Calculated properties

Q: What does r²SCAN give for Rb2LiLaB2O6 in P21/c?
A: The r2SCAN band gap before spin-orbit correction is 4.75 eV.

Task: estimate the r²SCAN result for Li2NaAsS4 in Pmn21.
Answer: r2SCAN band gap before spin-orbit correction 2.55 eV

Task: estimate the r²SCAN result for MgNa2GeO4 in Pc.
Answer: r2SCAN band gap before spin-orbit correction 4.04 eV

Q: What does r²SCAN give for SnCuYSe3 in P21/m?
A: The r2SCAN band gap before spin-orbit correction is 1.37 eV.

Task: estimate the r²SCAN result for Na4Ti5O12 in C2/m.
Answer: r2SCAN band gap before spin-orbit correction 3.37 eV

Q: What does r²SCAN give for C16H18O4 in P21/c?
A: The r2SCAN band gap before spin-orbit correction is 3.60 eV.

Task: estimate the r²SCAN result for C10H22Br2N2 in C2/c.
Answer: r2SCAN band gap before spin-orbit correction 5.48 eV

Q: What does r²SCAN give for SnNa3Si3O9F in C2/m?
A: The r2SCAN band gap before spin-orbit correction is 4.84 eV.

Q: What does r²SCAN give for C5H6N3NaO7 in P21/m?
A: The r2SCAN band gap before spin-orbit correction is 2.28 eV.

Q: What does r²SCAN give for ScRa2O3Cl in P4/nmm?
A: The r2SCAN band gap before spin-orbit correction is 4.02 eV.

Q: What does r²SCAN give for Ga2MgSe2S2 in R-3m?
A: The r2SCAN band gap before spin-orbit correction is 1.85 eV.

Task: estimate the r²SCAN result for LuOBr in P4/nmm.
Answer: r2SCAN band gap before spin-orbit correction 4.78 eV

Task: estimate the r²SCAN result for α-VAgO3 in C2/c.
Answer: r2SCAN band gap before spin-orbit correction 2.00 eV

Q: What does r²SCAN give for AgTeO2F in P21/m?
A: The r2SCAN band gap before spin-orbit correction is 1.85 eV.

Task: estimate the r²SCAN result for C10H10F2O6 in P-1.
Answer: r2SCAN band gap before spin-orbit correction 4.90 eV

Task: estimate the r²SCAN result for Fr2Ga2As2O in C2/m.
Answer: r2SCAN band gap before spin-orbit correction 1.21 eV

Task: estimate the r²SCAN result for ZnCe2BaN4 in Cmcm.
Answer: r2SCAN band gap before spin-orbit correction 1.38 eV

Q: What does r²SCAN give for ZrAgRbBr6 in P-31c?
A: The r2SCAN band gap before spin-orbit correction is 2.26 eV.

Task: estimate the r²SCAN result for PdCs2F4 in P4/mmm.
Answer: r2SCAN band gap before spin-orbit correction 2.31 eV

Q: What does r²SCAN give for C15H14O5 in P21?
A: The r2SCAN band gap before spin-orbit correction is 3.27 eV.

Experimentally, CdGeAs2 (I-42d) has a band gap of 0.53 eV (0 K).
Q: What does r²SCAN give for chalcopyrite CdGeAs2?
A: The r2SCAN band gap before spin-orbit correction is 0.18 eV.

Task: estimate the r²SCAN result for anhydrite (CaSO4) in Cmcm.
Answer: r2SCAN band gap before spin-orbit correction 6.92 eV

Task: estimate the r²SCAN result for C5H8N2O in P-1.
Answer: r2SCAN band gap before spin-orbit correction 5.24 eV

Task: estimate the r²SCAN result for PtFr2Se2 in Immm.
Answer: r2SCAN band gap before spin-orbit correction 1.18 eV

In the lab, Ti2Bi2O7 (pyrochlore, Fd-3m) shows a band gap of 2.8 eV (approximate).
Q: What does r²SCAN give for Ti2Bi2O7 in C2/m?
A: The r2SCAN band gap before spin-orbit correction is 3.11 eV.

Task: estimate the r²SCAN result for MgAl2GeO6 in C2/c.
Answer: r2SCAN band gap before spin-orbit correction 3.55 eV

Task: estimate the r²SCAN result for CsC4O2N2H3S in C2/m.
Answer: r2SCAN band gap before spin-orbit correction 3.40 eV

Q: What does r²SCAN give for TiPdSr2O6 in P21/c?
A: The r2SCAN band gap before spin-orbit correction is 1.11 eV.

Q: What does r²SCAN give for IrSeCl in P3m1?
A: The r2SCAN band gap before spin-orbit correction is 1.77 eV.

When Nb2O5 (phase not stated) is measured, the band gap is 3.4 eV (n-type).
Task: estimate the r²SCAN result for Nb2O5 in C2.
Answer: r2SCAN band gap before spin-orbit correction 2.30 eV

Q: What does r²SCAN give for GaAsO3 in Pcca?
A: The r2SCAN band gap before spin-orbit correction is 2.37 eV.

Task: estimate the r²SCAN result for SnZnSi2O6 in C2/c.
Answer: r2SCAN band gap before spin-orbit correction 3.61 eV